A pair made of fluorine at the oxygen position and fluorine at the oxygen position in quartz (SiO2) (space group P3_221) (in its lowest form at each charge) was studied in hybrid DFT (HSE06) (remark: the pair may not be bound; its two charges lie on unlike sites or axes; it may have changed its form; not checked against measurements), where its transition level above the valence band top at +2% biaxial strain in the (001) plane (+2/0) equals 3.229 eV. Within unimolecular rate theory on ωB97M(2)//PBE0-D3(BJ), gaseous H2O2 (10 Pa in 100 Pa of N2) (remark: the same calculation in ωB97M-V missed its lab check on main-group rates; faster routes may be missing) is found to have a log10 of an upper bound on the total one-step unimolecular decomposition rate in s⁻¹ (100 °C) of -18.0, a log10 of an upper bound on the total one-step unimolecular decomposition rate in s⁻¹ (200 °C) of -12.1, a log10 of an upper bound on the total one-step unimolecular decomposition rate in s⁻¹ (300 °C) of -8.3, a log10 of an upper bound on the total one-step unimolecular decomposition rate in s⁻¹ (400 °C) of -5.6 and a temperature at which an upper bound on the total one-step unimolecular decomposition rate reaches 0.01 s⁻¹ of 610 °C. Fluorine at the oxygen position in N2 O1 Si2 (space group Cmc2_1) (charge -1, C1 symmetry) was studied in HSE06 at r2SCAN's lattice, where its bond length F-Si (at the defect) equals 1.755 Å. the gas-phase reaction PBr2 → PBr + Br was studied in ωB97M-V//PBE0-D3(BJ), where its bond dissociation enthalpy at 298 K equals 258.1 kJ/mol, its Gibbs energy of reaction at 298 K and 1 bar equals 224 kJ/mol, its Gibbs energy of reaction at 500 K and 1 bar equals 201 kJ/mol and its Gibbs energy of reaction at 700 K and 1 bar equals 178 kJ/mol. A Ga atom (neighbours O at 1.85, 1.85 and 1.86 Å; H at 1.61 Å; nearest metal Zn at 2.81 Å; 1.61 Å from the defect) at an O vacancy holding one H (charge +1; as H on metal; the missing O was bonded to 2 Ga and 2 Zn; nearest metals Zn at 1.7 Å, Ga at 1.7 Å, Ga at 2.3 Å, Zn at 2.6 Å and Zn at 3.6 Å) in amorphous InGaZnO4 was studied in LAK on r2SCAN geometries (remark: such values missed their lab check; a learned potential made the glass), where its quadrupole coupling C_Q of ⁷¹Ga equals -11.0 MHz and its field-gradient asymmetry η equals 0.86. the reaction Al(C2H5)* → Al* + C2H5* on Al-terminated γ-TiAl(110) was studied in harmonic transition-state theory on optB88-vdW//rev-vdW-DF2 (remark: the same calculation in rev-vdW-DF2 missed its lab check on barriers), where its log10 of the forward rate constant in s⁻¹ (200 °C) equals 0.3, its log10 of the forward rate constant in s⁻¹ (300 °C) equals 2.4, its log10 of the forward rate constant in s⁻¹ (400 °C) equals 3.9 and its log10 of the backward rate constant in s⁻¹ (300 °C, per site at unit coverages) equals 11.1. wurtzite AlN with Si on 6.25% of the cation sites and compensating vacancies on 2.08% of the cation sites ((0001) film at -3% biaxial strain, one quasi-random Al44Si3N48 cell) was studied in DFT (r2SCAN) (remark: not checked against measurements), where its longitudinal sound speed along c at open circuit equals 11.76 km/s. Within HSE06-D3(BJ)//r2SCAN+rVV10, the reaction O-MoF5* + H2O → O-MoF4(OH)* + HF (co-reactant's ligand exchange; following O-H* + MoF6 → O-MoF5* + HF; the grafted Mo is bonded to one O of the surface) on hydroxylated α-Al2O3 substrate, (0001) face, bridging OH site density 15.3 nm⁻² (1.37 nm² cell) (remark: r2SCAN+rVV10 missed its lab check on barriers; the saddle may be that of another motion) is found to have an activation barrier (from the adsorbed state) of 0.84 eV, a transition-state energy (relative to the separated reactants) of 0.16 eV and a reverse barrier (from the adsorbed products) of 0.76 eV. Within DFT (r2SCAN), the 11 non-hydroxyl O atoms (those within 4 Å of the defect) at interstitial H (charge -1; as a hydroxyl; nearest metals In at 2.6 Å, In at 2.6 Å, In at 2.8 Å, In at 2.9 Å and In at 3.0 Å) in glassy In2O3 (remark: not checked against measurements; a learned potential made the glass; it may ionize in a larger cell; metals trap two of the electrons, and in HSE06 such forms are almost never as stable as charge +1; includes a lasting rearrangement of the glass; without the cell's charged background, about 0.2 eV higher per unit of positive charge) is found to have a mean initial-state O 1s binding-energy shift (relative to the same atoms without the defect) of 0.07 eV. Within DFT (r2SCAN), interstitial H in cubic Sc2O3 (space group Ia-3) (charge +1) is found to have a Bader charge of O (one atom 1.0 Å from the defect's centre) of -1.43 e, a Bader charge of O (one atom 1.7 Å from the defect's centre) of -1.40 e, a Bader charge of Sc (one atom 2.1 Å from the defect's centre) of 2.05 e, a Bader charge of Sc (mean over 2 atoms 2.5 Å from the defect's centre) of 2.07 e, a Bader charge of O (mean over 2 atoms 2.6 Å from the defect's centre) of -1.38 e and a Bader charge of O (one atom 2.8 Å from the defect's centre) of -1.39 e. Within scalar-relativistic LDA, the Ti–Bi pair (neutral atoms, isolated) (lowest electronic state found, spin-unrestricted) (remark: unlike r2SCAN's) is found to have a net number of unpaired spins (1.8 Å apart) of 1 and a net number of unpaired spins (2 Å apart) of 1. Within DFT (LDA), polar o-HfO2 with 3.12% of the cations replaced by Sr and 1.56% of the O sites left vacant as compensation (clamped to the polar phase's (111) plane at -3% biaxial strain, in its own lowest orientation, one quasi-random Hf31SrO63 cell) (remark: not checked against measurements) is found to have a shortest edge of the pseudocubic cell of 4.942 Å, a middle edge of the pseudocubic cell of 4.959 Å and a longest edge of the pseudocubic cell of 5.129 Å. A pair made of boron at the gallium position and hydrogen in an interstitial position in gallium nitride GaN (charge +1, Cs symmetry, local vibrational mode: the 3rd highest of 13) was studied in DFT (r2SCAN), where its isotope shift of the harmonic wavenumber (D in place of the defect's H) equals -11.0 cm-1, its harmonic H/D wavenumber ratio (D in place of the defect's H) equals 1.012 and its isotope shift of the harmonic wavenumber (¹⁰B in place of ¹¹B at the defect's B) equals 28.5 cm-1. CH3N adsorbed on Si-terminated IrSi(011) (axes b < a < c) was studied in rev-vdW-DF2, where its shortest bond from adsorbate N to surface Si equals 1.76 Å, its shortest bond from adsorbate N to surface Ir equals 2.12 Å, its C-H bond length within the adsorbate equals 1.10 Å and its C-N bond length within the adsorbate equals 1.45 Å. Within r2SCAN+rVV10//rev-vdW-DF2, ring cleavage of surface-bound cyclo[C(C)CCHCHCH] to give the open-chain species CCHCHCHCC* on Rh(211) (remark: not checked against measurements; the slab's lower magnetic state isn't used) is found to have a reaction energy (each species adsorbed separately) of -0.43 eV. Within DFT (r2SCAN), a pair made of an oxygen vacancy and an oxygen vacancy in rhombohedral LaAlO3 (space group R-3c) (in its lowest form at each charge) (remark: rough, as the host's stress is far from linear; the supercell may bias an open shell's anisotropy; not checked against measurements) is found to have a slope of the formation energy with tensile biaxial strain in the (001) plane (charge +1, Fermi level at the valence band top) of 22 meV/%, a slope of the formation energy with tensile strain under uniaxial stress along [100] (charge +1, Fermi level at the valence band top, minimum over orientations) of 1 meV/% and a slope of the formation energy with tensile strain under uniaxial stress along [100] (charge +1, Fermi level at the valence band top, maximum over orientations) of 8 meV/%. the gas-phase dissociation RhCp(C2Me2)⁺ → Rh(C2Me2)⁺ + Cp (C2Me2: 2-butyne) was studied in ωB97M-V//ωB97X-D3(BJ) (remark: not checked against measurements; a ground state's spin is unsure), where its dissociation energy at 0 K equals 3.61 eV. Within optB88-vdW//r2SCAN+rVV10, (cyclopentadienyl)tris(dimethylamido)hafnium adsorbed on a full inhibitor layer of hexafluoroacetylacetone (enol) (bound by Hhfac + NH2* → C5HO2F6* + NH3; 1.7 per nm²) on amorphous Si3N4 with 4.3×10¹⁴ cm⁻² NH2 and 4.3×10¹⁴ cm⁻² NH (1.16 nm² cell) (remark: not checked against measurements; one patch of a glass that a learned potential made; the slab has a lower form) is found to have a molecular adsorption energy (negative if bound) of -0.93 eV. V_O at the 180° domain wall parallel to (100) in the polar orthorhombic Pca2₁ phase of HfO2 (with the tetragonal pattern reversed and the polar layers in register, charge 0, defect at (0.25, 0.75, 0.25) of the non-polar parent's cell, 3-fold O site, one defect per 51 Å² of wall, wall moving with oxygen crossing the cation plane) was studied in LDA on r2SCAN+rVV10 geometries (remark: not checked against measurements), where its barrier for the same area of wall without the defect equals 0.124 eV. Cu self-diffusion in bulk Cu was studied in DFT (r2SCAN) (remark: this method missed its lab check), where its activation energy including any defect formation equals 1.96 eV. the gas-phase DEA reaction LaCl2 + e⁻ → LaCl + Cl⁻ was studied in r2SCAN-D4//ωB97X-D3(BJ) (remark: not checked against measurements; a ground state's spin is unsure), where its thermochemical threshold energy at 0 K equals 1.64 eV. Molybdenum at the boron position in zinc blende BP (charge -1, no free-carrier scattering) was studied in HSE06 (partly with r2SCAN force constants) + T-matrix and Boltzmann transport (remark: the same calculation in r2SCAN missed its lab check on dopants that give free carriers; from a small supercell, whose images affect the defect strongly), where its threshold defect concentration (lowering the lattice thermal conductivity at 300 K by 10%) equals 1e+18 cm⁻³ and its threshold defect concentration (lowering the lattice thermal conductivity at 300 K by 50%) equals 2.3e+19 cm⁻³. Within transition-state theory on optB88-vdW//r2SCAN+rVV10, the reaction Hf(NO3)4 → HfN4O12* (with its ring open) at a full inhibitor layer of acetylacetone (enol) (bound by Hacac → C5H7O2* + ½ H2; 2.7 per nm²) on bare tungsten(110) (1.48 nm² cell, gas at 10 Pa) (remark: not checked against measurements; an upper limit; with estimated vibrations) is found to have a log10 of the reaction probability per collision (250 °C) of 0.0. Within LAK + Boltzmann transport with a constant mean free path, CuS2 (space group Pnnm) (r2SCAN structure, axes c < a < b) (remark: the same calculation in r2SCAN missed its lab check) is found to have an apparent carrier density from the size of the mean Hall coefficient at 295 K of 3.72 ×10²² cm⁻³ and a Hall mobility at 295 K per nm of mean free path of 1.37 cm²/(V s).